Simulation summary

Q: What does DFT-PBEsol give for ZrTiMn4 [F-43m] (remark: without LO-TO splitting)?
A: The highest zone-center phonon is 359 cm⁻¹.

Task: estimate the PET-OMAD-S+D3(BJ) (machine-learned potential) result for BSeCl [Amm2] (+2% uniaxial strain along [010]) (remark: doubtful: it relaxed to a cell whose proportions differ from the given one's by over 8%; without LO-TO splitting).
Answer: highest zone-center phonon 990 cm⁻¹

Q: What does PET-MAD-S 1.6 (machine-learned potential) give for Sc3Sb [Pm-3n] (remark: without LO-TO splitting)?
A: The highest zone-center phonon is 301 cm⁻¹.

Task: estimate the DFT-PBEsol result for InGa2PAs2 [Imm2] (remark: without LO-TO splitting).
Answer: highest zone-center phonon 330 cm⁻¹

Task: estimate the PET-OMAD-S (machine-learned potential) result for HgInPSe [R3m] (remark: without LO-TO splitting).
Answer: highest zone-center phonon 301 cm⁻¹

Q: What does MACE-MPA-0 (machine-learned potential) give for TiCd2 [P6/mmm] (remark: without LO-TO splitting)?
A: The highest zone-center phonon is 182 cm⁻¹.

Task: estimate the DFT-PBEsol result for Ni6SiAs [P4/mmm] (remark: without LO-TO splitting).
Answer: highest zone-center phonon 329 cm⁻¹

Q: What does DFT-r2SCAN give for CdN2 [P6/mmm] (remark: without LO-TO splitting)?
A: The highest zone-center phonon is 2375 cm⁻¹.

Task: estimate the PET-MAD-S 1.6 (machine-learned potential) result for BaSr3Ni4Si4 [I4mm] (at 4 GPa) (remark: without LO-TO splitting).
Answer: highest zone-center phonon 333 cm⁻¹

Q: What does DFT-HSE06 give for Mo3B4 [Immm] (remark: without LO-TO splitting)?
A: The highest zone-center phonon is 794 cm⁻¹.

Q: What does N12 give for LuAuO2 [R-3m] (remark: without LO-TO splitting)?
A: The highest zone-center phonon is 652 cm⁻¹.

Q: What does DFT-PBEsol give for KAlSbH [R3m] (+1% biaxial strain in the (0001) plane) (remark: without LO-TO splitting)?
A: The highest zone-center phonon is 1548 cm⁻¹.

Task: estimate the DFT-PBEsol result for InAlP2 [P-4m2] (remark: without LO-TO splitting).
Answer: highest zone-center phonon 422 cm⁻¹

Task: estimate the PET-OMat-S (machine-learned potential) result for CuVO3 [Cmcm] (remark: without LO-TO splitting).
Answer: highest zone-center phonon 949 cm⁻¹

Task: estimate the DFT-PBEsol result for Sr2IrGaN [P4/mmm] (remark: without LO-TO splitting).
Answer: highest zone-center phonon 820 cm⁻¹

Task: estimate the DFT-r2SCAN result for RbF2 [I4/mmm] (+1% uniaxial strain along [100]) (remark: without LO-TO splitting).
Answer: highest zone-center phonon 419 cm⁻¹

Task: estimate the PET-OMat-S (machine-learned potential) result for B2 RhAl [Pm-3m] (-1% biaxial strain in the (111) plane) (remark: without LO-TO splitting).
Answer: highest zone-center phonon 289 cm⁻¹

Task: estimate the HSE06+D3 result for CaAgSeI [R-3m] (on the lattice of CaAgTeI) (remark: without LO-TO splitting).
Answer: highest zone-center phonon 217 cm⁻¹

Q: What does PET-MAD-S 1.6 (machine-learned potential) give for NaYIn2Cl6 [R3] (remark: without LO-TO splitting)?
A: The highest zone-center phonon is 274 cm⁻¹.

Task: estimate the DFT (LDA) result for Ti2ZnPb [P4/mmm] (remark: without LO-TO splitting).
Answer: highest zone-center phonon 286 cm⁻¹

Q: What does DFT-r2SCAN give for WRu3Al2 [P4/mmm] (+2% biaxial strain in the (100) plane) (remark: without LO-TO splitting)?
A: The highest zone-center phonon is 336 cm⁻¹.

Task: estimate the DFT-r2SCAN result for Cu2SnGeTe4 [Fmm2] (on the lattice of Na2SnGeTe4) (remark: without LO-TO splitting).
Answer: highest zone-center phonon 178 cm⁻¹

Task: estimate the DFT-PBEsol result for RbAlSi [P-6m2] (remark: without LO-TO splitting).
Answer: highest zone-center phonon 436 cm⁻¹

Q: What does rVV10 give for Mo2SSe2Te [R3m] (+2.4% biaxial strain in the (0001) plane) (remark: without LO-TO splitting)?
A: The highest zone-center phonon is 388 cm⁻¹.

Task: estimate the DFT-HSE06 result for CuAu2BiIn [P3m1] (remark: without LO-TO splitting).
Answer: highest zone-center phonon 146 cm⁻¹

Task: estimate the DFT-HSE06 result for SnHgZn3S3Te2 [Cm] (remark: without LO-TO splitting).
Answer: highest zone-center phonon 314 cm⁻¹

Task: estimate the HSE06+D3(BJ) result for IO2F [Cc] (+1% biaxial strain in the (010) plane) (remark: doubtful: it relaxed to a cell whose proportions differ from the given one's by over 8%; without LO-TO splitting).
Answer: highest zone-center phonon 922 cm⁻¹

Task: estimate the PET-OMat-S+D3(BJ) (machine-learned potential) result for Mo2WSe6 [Cm] (remark: without LO-TO splitting).
Answer: highest zone-center phonon 335 cm⁻¹

Task: estimate the PBEsol+D3(BJ) result for BaSrHgSb2 [Cmc21] (remark: without LO-TO splitting).
Answer: highest zone-center phonon 174 cm⁻¹

Q: What does DFT-r2SCAN give for Cu3Au-type Pt3In (remark: without LO-TO splitting)?
A: The highest zone-center phonon is 182 cm⁻¹.

Q: What does rVV10 give for PbZnS2 [Pmn21] (at 1 GPa) (remark: without LO-TO splitting)?
A: The highest zone-center phonon is 330 cm⁻¹.

Q: What does DFT-PBEsol give for Pd3In2 [I4/mmm] (remark: without LO-TO splitting)?
A: The highest zone-center phonon is 173 cm⁻¹.